{"formula": "Rb3NaAu2BiSb", "sg": "Pm", "xc": "HSE", "alloy formation enthalpy from the Pm parent compounds Rb3NaAu2Sb2 and Rb3NaAu2Bi2 [meV per atom]": 2.823}